DFT results

Q: What does r2SCAN give for GaN (space group P63mc) doped with 2.7×10²¹ cm⁻³ Sn (6.25% of the Ga sublattice) (neutral dopants arranged periodically, cell fixed to the undoped r2SCAN cell) (remark: not checked against measurements)?
A: The SOC-induced change in EF − E_CBM (undoped host, rigid-band approximation, same electron concentration) is -0.001 eV.

Task: estimate the RPBE + transition-state theory with r²SCAN vibrations result for the Ru vacancy at the Si-terminated RuSi(111) surface (CsCl structure) (bulk-terminated, minimum-surface-energy termination) (remark: the same calculation in r2SCAN missed its lab check on pure metals' adatoms; this ideal face wouldn't be stable in equilibrium).
Answer: log10 D_defect (cm²/s) at 300 °C -21.2, log10 of the surface mass-transport diffusivity δD (cm³/s) at 100 °C, stoichiometric crystal -48.6, log10 of the surface mass-transport diffusivity δD (cm³/s) at 300 °C, stoichiometric crystal -35.5 and log10 of the surface mass-transport diffusivity δD (cm³/s) at 400 °C, stoichiometric crystal -31.9

Task: estimate the PBEsol on rescaled r²SCAN geometries result for a neutral vacancy on the cobalt sublattice (VCo) in cobalt monoaluminide (Pm-3m) (with pure cobalt as the reservoir for the removed atom) (remark: not checked against measurements; run without spin, though r2SCAN would give the crystal moments).
Answer: energy of formation 1.10 eV

Q: What does r²SCAN+rVV10//rev-vdW-DF2 give for the reaction (CH3)3CNH2* → CH3C(CH3)CH3* + NH2* on N/Ti-terminated TiN(100) (remark: the same calculation in rev-vdW-DF2 missed its lab check)?
A: The ETS − EIS, with the adsorbed reactant as initial state is 1.62 eV and the Ea,app (from the gas-phase reactant) is 0.41 eV.

Q: What does HSE06 ΔSCF on r²SCAN geometries give for a substitutional iridium impurity (IrGe) in germanium (at the measured lattice, charge +1, atom: Ge with 1 Ir at 2.38 Å and 3 Ge at 2.48 Å, 2.4 Å from the defect) (remark: such values missed their lab check; one k-point can split like atoms by about 0.3 eV)?
A: The Ge 2p core-level shift relative to the perfect crystal is 0.17 eV.

Q: What does r²SCAN with spin–orbit coupling give for K2SnBi (Pbcm) (structure optimized with r2SCAN, axes chosen so that b > a > c) (remark: without dispersion, so weakly bound layers or chains may lie too far apart)?
A: The ballistic-limit conductance per cross-sectional area, current crossing the (001) plane is 0.133 ×10¹⁵ S/m², the ballistic-limit conductance per cross-sectional area, current crossing the (100) plane is 0.0176 ×10¹⁵ S/m², the ballistic-limit conductance per cross-sectional area, current crossing the (010) plane is 0.0153 ×10¹⁵ S/m², the ballistic-limit conductance per cross-sectional area, current crossing the (110) plane is 0.0185 ×10¹⁵ S/m², the ballistic-limit conductance per cross-sectional area, current crossing the (101) plane is 0.0983 ×10¹⁵ S/m² and the ballistic-limit conductance per cross-sectional area, current crossing the (011) plane is 0.121 ×10¹⁵ S/m².

Task: estimate the RPBE//rev-vdW-DF2 result for the reaction 3/2 MoSi2(s) + MoO2Br2(g) → 1/2 Mo5Si3(s) + SiO2(s) + 1/2 SiBr4(g) (remark: this method missed its lab check, putting depositions too far uphill).
Answer: E_elec(products) − E_elec(reactants) -2.99 eV, Gibbs free energy of reaction at 200 °C and 1 bar partial pressure of each gas -2.32 eV, Gibbs free energy of reaction at 300 °C and 1 bar partial pressure of each gas -2.19 eV and Gibbs free energy of reaction at 400 °C and 1 bar partial pressure of each gas -2.07 eV

Q: What does r²SCAN-D4//ωB97X-D3(BJ) give for the reaction SiF2(NH2)2(g) + e⁻ → SiF(NH2)2⁺(g) + F(g) + 2e⁻ (remark: not checked against measurements)?
A: The thermochemical threshold Eth(0 K) is 13.34 eV.

Experimentally, Rh (Fm-3m) has an electron–phonon coupling constant of 0.27 (empirical, from tunnelling, Tc and specific heat).
Q: What does r²SCAN with spin–orbit coupling give for Rh (Fm-3m) (remark: not checked against measurements)?
A: The electron-phonon interaction constant lambda is 0.412, the transport lambda from the Eliashberg transport spectral function, 2∫α²_trF(ω)/ω dω is 0.441 and the ωln (log-averaged phonon frequency) is 21.2 meV.

Q: What does HSE06+D3(BJ)//r²SCAN+rVV10 give for a cluster of 4 Au atoms on the bare (0001) surface of α-Al2O3 (best structure from the search, no reaction with the substrate) (remark: the same calculation in r2SCAN+rVV10 missed its lab check; the flat form isn't level)?
A: The energy gain per atom on clustering of isolated adatoms (positive if clustering is favorable) is 1.38 eV, the Eb/n relative to isolated gas-phase atoms (positive = bound) is 2.34 eV and the energy to split into supported clusters of 2 and 2 atoms is 0.82 eV.

Task: estimate the r²SCAN+rVV10 result for one H2O molecule in a-SiO2 after densification (at rest in the deepest energy well of a single cell, centered 2.65 Å from the closest atom of the undisturbed matrix, with a closest contact of 1.98 Å between H and O) (remark: the glass is a bond-switching model).
Answer: net charge of the molecule from Bader analysis -0.01 e, maximum bond length in the molecule 0.971 Å, maximum host-atom displacement 0.16 Å and strain energy stored in the glass 0.14 eV

Task: estimate the ωB97M-V/SMD//B3LYP-D4 result for the aqueous reaction Si(NH2)(OH)2-N(SiH3)2 + F⁻ (Si–N cleavage, SiN_x cluster model) (associative pathway, 3 additional explicit waters, etchant concentration 1 mol/L) (remark: this method missed its lab check).
Answer: electronic energy of the pre-reaction complex with respect to the separated reactants -64.3 kJ/mol, relative electronic energy of TS1 (Si–F bond forming, separated reactants = 0) -36.5 kJ/mol, electronic energy of the adduct intermediate relative to the separated reactants -58.2 kJ/mol, electronic energy of the second saddle point (Si-N breaking) relative to the separated-reactant asymptote -3.4 kJ/mol and electronic energy change from the isolated reactants to the product complex -79.7 kJ/mol

Q: What does HSE06 on r²SCAN geometries give for an In atom (bonded to 5 O; 3.32 Å from the defect) at interstitial H (charge -1; as a hydroxyl; nearest metals In at 2.4 Å, Zn at 2.5 Å, In at 2.5 Å, In at 2.8 Å and In at 2.9 Å) in amorphous In-Ga-Zn oxide (In:Ga:Zn = 4:1:1) (remark: such values missed their lab check, which had only other elements; a learned potential made the glass; metals trap two of the electrons, and in HSE06 such forms are almost never as stable as charge +1; includes a lasting rearrangement of the glass)?
A: The ¹¹⁵In C_Q is -136 MHz.

Q: What does HSE06 give for O-deficient, Sc-doped monoclinic Hf0.25Zr0.75O2 (P21/c), 6.25% of cation sites holding Sc and 1.56% of O sites empty for charge neutrality (fully relaxed, single Zr23Hf7Sc2O63 SQS) (remark: not checked against measurements)?
A: The mean high-frequency relative permittivity is 4.41.

Task: estimate the PBEsol result for WCoP (Pnma) (r²SCAN meta-GGA geometry, axes labelled c, a, b from longest to shortest).
Answer: (ρ₀λ)_a, constant mean free path 40.4 ×10⁻¹⁶ Ω m², ρλ along the b axis at constant λ 14.7 ×10⁻¹⁶ Ω m², c-axis ρ₀λ figure of merit in the constant-mean-free-path approximation 19.9 ×10⁻¹⁶ Ω m² and resistivity times electron mean free path (same λ for all states, from the directional mean of the conductivity) 20.9 ×10⁻¹⁶ Ω m²

Q: What does r²SCAN ΔSCF on HSE06 geometries give for an Al atom (bonded to 5 O at 1.74 to 1.98 Å; 2.2 Å from the defect's centre; 2.9 Å into the amorphous Al2O3 from the interface) at an O vacancy (charge +2; 5.1 Å into the amorphous Al2O3 from the interface) in a stack of Al2O3 on InGaZnO4 (both amorphous) (remark: atoms' shifts narrowly missed their lab check; one small model of the interface; includes a wider rearrangement of the stack; the frozen core made Al's shifts 12% off in test molecules)?
A: The Al 2p chemical shift relative to the same atom in the absence of the defect is 0.98 eV.

Task: estimate the transition-state theory on rev-vdW-DF2//r²SCAN+rVV10 (no better than guessing on published processes) result for the initial uptake of Mo(C6H6)2 after the inhibitor aniline (100 Pa; a full layer wherever it stays) on clean Mo(110) vs. a-Si3N4 bearing 4.3 NH2/nm² and 4.3 NH/nm² (under 10 Pa of precursor) (remark: this method missed its lab check on sticking probabilities; first steps on ideal surfaces, not a film's selectivity; one patch of a glass that a learned potential made; the limits are for a further step that takes 1 s or no time; the slab has a lower form; this approach missed its lab check on selectivity; uptake on Mo(110) is rough; uptake on Si3N4 may be too low).
Answer: lower bound on the orders of magnitude by which uptake is faster on Mo(110) than on Si3N4 at 150 °C -1.9, lower bound on the orders of magnitude by which uptake is faster on Mo(110) than on Si3N4 at 250 °C -1.5, lower bound on the orders of magnitude by which uptake is faster on Mo(110) than on Si3N4 at 350 °C -1.2, upper limit of log10(R_Mo(110)/R_Si3N4) for uptake at 150 °C 1.7, upper limit of log10(R_Mo(110)/R_Si3N4) for uptake at 250 °C 1.3 and upper limit of log10(R_Mo(110)/R_Si3N4) for uptake at 350 °C 1.0

Q: What does HSE06+rVV10 on r²SCAN+rVV10 geometries give for one Ti atom on free-standing monolayer 1T-PtS2 with one S vacancy in the upper face (where it lands from above, in a periodic sheet of 47 atoms)?
A: The energy of the highest occupied state referenced to the atom-side vacuum level is -6.51 eV and the energy of the lowest unoccupied state referenced to the atom-side vacuum level is -4.14 eV.

Q: What does HSE06 on r²SCAN geometries give for an O atom (bonded to 2 In and 2 Zn; 2.38 Å from the defect) at interstitial H (charge +1; as a hydroxyl; nearest metals Zn at 2.4 Å, Zn at 2.6 Å, Zn at 2.6 Å, In at 2.7 Å and Zn at 2.8 Å) in amorphous ternary oxide containing indium and zinc in a mole ratio of 1 to 2 (remark: such values missed their lab check; a learned potential made the glass)?
A: The NQCC C_Q for ¹⁷O is 1.11 MHz.

Q: What does HSE06 give for Cl on O's site in amorphous InGaZnO4 of low density (5.24 g/cm³) (at an O site originally bonded to Zn at 2.02 Å, Zn at 2.04 Å, In at 2.22 Å, In at 2.23 Å) (remark: a learned potential made the glass; not checked against measurements; one site in one model)?
A: The Ec − ε(-/+) is -0.61 eV.

Q: What does r²SCAN+rVV10 give for a short-circuited Ru(0001)/ZrO2(111)/Ru(0001) capacitor with a polar Pca2_1 film (6 cation planes thick, hcp Ru strained to fit the film, abrupt single-domain model, polarization counted from cubic fluorite, polarized from bottom to top, with one O vacancy in the outermost layer at the bottom interface, one per 46 Å², neutral cell, planes counted from the interface that the polarization points away from) (remark: not checked against measurements)?
A: The layer-averaged cation Bader charge (cation layer 1) is 2.50 e, the layer-averaged cation Bader charge (cation layer 2) is 2.68 e, the layer-averaged cation Bader charge (cation layer 3) is 2.68 e, the layer-averaged cation Bader charge (cation layer 4) is 2.68 e, the layer-averaged cation Bader charge (cation layer 5) is 2.68 e and the layer-averaged cation Bader charge (cation layer 6) is 2.52 e.

Task: estimate the r2SCAN result for a Zn atom (bonded to 4 O; 3.11 Å from the defect) at interstitial H (charge -1; as H on metal; nearest metals Zn at 1.7 Å, Zn at 1.8 Å, In at 2.8 Å, Zn at 2.9 Å and Zn at 3.1 Å) in amorphous ternary oxide containing indium and zinc in a mole ratio of 1 to 1 (remark: such values missed their lab check; a learned potential made the glass; usually not the lowest form at this charge).
Answer: ⁶⁷Zn quadrupole coupling constant (C_Q) 24.2 MHz and quadrupolar asymmetry parameter ηQ 0.81

Task: estimate the optB88-vdW//rev-vdW-DF2 result for atomic H adsorbed on Hf/N-terminated HfN(100) (remark: the same calculation in rev-vdW-DF2 missed its lab check; the program warned about an electronic state).
Answer: formation energy relative to H2(g) -0.45 eV

Task: estimate the r2SCAN result for an O atom (bonded to 3 In and 1 Zn; to 4 In without the defect; 2.97 Å from the defect) at interstitial H (charge -1; as H on metal; nearest metals Zn at 1.7 Å, In at 1.8 Å, Zn at 3.0 Å, In at 3.2 Å and In at 3.3 Å) in amorphous ternary oxide containing indium and zinc in a mole ratio of 2 to 1 (remark: such values missed their lab check; a learned potential made the glass; usually not the lowest form at this charge; the sign means little, as η is near 1).
Answer: NQCC C_Q for ¹⁷O -1.61 MHz and quadrupolar asymmetry parameter ηQ 0.95

Q: What does harmonic transition-state theory on RPBE//rev-vdW-DF2 give for the reaction Ru(C6H6)(chd)* → Ru(chd)* + C6H6* on Ru(0001) precovered with 3.8 NH per nm² (1.59 nm² cell, chd: 1,3-cyclohexadiene) (remark: the path may rise further; only an estimate, as no saddle converged; may be too fast, as any rise to the separated fragments isn't counted; the reactant is unbound in this method, so this means little)?
A: The log₁₀ of the forward rate constant kf (s⁻¹) at 200 °C is 3.0, the log₁₀ of the forward rate constant kf (s⁻¹) at 300 °C is 4.7 and the log₁₀ of the forward rate constant kf (s⁻¹) at 400 °C is 5.8.

Task: estimate the r²SCAN on HSE06 geometries result for a boron atom occupying a carbon lattice site adjacent to a vacancy on the carbon sublattice (BC–VC) in 4H-carborundum (4H polytype, charge 0, spin 1/2, on the quasi-cubic site of C and the quasi-cubic site of C, about C1 symmetry, nucleus: B with 4 Si at 1.92 to 1.96 Å, part of the defect, 3.53 Å from the atom with the most spin).
Answer: nuclear quadrupole coupling constant of ¹¹B 0.76 MHz and atomic spin population (Voronoi partitioning) 0.003 electrons

Task: estimate the r2SCAN result for a Ga atom (bonded to 5 O; to 4 O without the defect; 3.42 Å from the defect) at an O vacancy holding one H (charge +1; as H on metal; the missing O was bonded to 3 Ga; nearest metals Ga at 1.8 Å, Ga at 2.0 Å, Ga at 2.3 Å, Ga at 3.1 Å and Ga at 3.2 Å) in a-Ga2O3 (remark: such values missed their lab check; a learned potential made the glass; the sign means little, as η is near 1).
Answer: nuclear quadrupole coupling constant C_Q of ⁷¹Ga -11.5 MHz and quadrupolar asymmetry parameter ηQ 0.90

Task: estimate the r²SCAN + T-matrix and Boltzmann transport result for a selenium atom occupying a nitrogen lattice site (SeN) in aluminium nitride (+1 charge state, 1 × 10²⁰ defects per cm³, excluding scattering by free carriers, isotropic average) (remark: this method missed its lab check on dopants that give free carriers; the defect's scattering is probably a little low).
Answer: kL (T = 300 K, boundary scattering length 20 nm) 27.2 W m-1 K-1, kL (T = 300 K, boundary scattering length 100 nm) 53.1 W m-1 K-1 and kL (T = 300 K, boundary scattering length 1000 nm) 82.4 W m-1 K-1

Task: estimate the scalar-relativistic LDA result for an isolated system of one neutral krypton atom and one neutral zirconium atom (lowest electronic state found, relative to the separated-atom limit) (remark: not checked against measurements).
Answer: pair interaction energy at an interatomic distance of 1.3 Å 59.33 eV, pair interaction energy at an interatomic distance of 1.4 Å 40.24 eV, pair interaction energy at an interatomic distance of 1.5 Å 27.37 eV, pair interaction energy at an interatomic distance of 1.6 Å 18.59 eV, pair interaction energy at an interatomic distance of 1.8 Å 8.403 eV and pair interaction energy at an interatomic distance of 2 Å 3.507 eV

Q: What does HSE06-D3(BJ)//r²SCAN+rVV10 give for the reaction O-H* + MoO2Br2 → O-MoOBr2(OH)* on Cu2O(100) with 5.6 bridging OH/nm² (model of native copper oxide) (1.43 nm² supercell) (remark: r2SCAN+rVV10 missed its lab check on barriers)?
A: The transition-state energy relative to the separated reactants is -0.05 eV.

Task: estimate the r²SCAN ΔSCF on r²SCAN+rVV10 geometries result for a C atom (bonded to 3 H and Si; one of 4 alike) of gaseous tetramethylsilane (SiMe4) (isolated gas-phase molecule).
Answer: C 1s BE (vs. E_vac, one-point calibration to experiment) 289.74 eV, ΔBE(C 1s) vs. gas-phase CH4 (reference C bonded to 4 H) -1.10 eV, C 1s binding-energy shift excluding final-state relaxation, relative to C coordinated to 4 H in gaseous CH4 -0.25 eV and screening contribution to the C 1s binding energy shift with respect to C bound to 4 H atoms in gaseous CH4 -0.85 eV

Q: What does r2SCAN give for CsCl-type RuSi(110) under a thin melt-quenched SiO2 layer (layer of 37 atoms per nm², mean of 2 samples, 96 Å² surface cell) (remark: a learned potential made the layer)?
A: The d_Ru-Si (mean, added atom–substrate bonds) is 2.54 Å and the d_Si-O (mean, added atom–substrate bonds) is 1.68 Å.